Q: What does DFT (PBEsol) give for a neutral Cu interstitial in ZrPtSi (F-43m) (24-atom cell)?
A: The calculated largest energy gap near the Fermi level is 0.563 eV and the calculated energy gap between occupied and unoccupied states is 0.000 eV.

Q: What does DFT (PBE) give for BaTiNi2Sb2 (No. 160)?
A: The electronic DOS in a window of about ±0.2 eV centered on the Fermi energy is 0.434 states/eV per atom.

Q: What does PET-OMAD-S+D3(BJ) (machine-learned potential) give for WMoSe3Te (No. 31)?
A: The K_0 is 70 GPa.

Q: What does r2SCAN meta-GGA give for a sheet of Hf4Zr2Se11S?
A: The ionization potential is 5.86 eV.